[PET-MAD-S 1.6 (machine-learned potential)] NbV2Si6 (space group #12) (remark: without LO-TO splitting): highest zone-center phonon frequency = 414 cm⁻¹